According to PET-OMAD-S (machine-learned potential), PbInSb in R3m (remark: without LO-TO splitting) has a maximum zone-center phonon frequency (no LO-TO splitting) of 120 cm-1.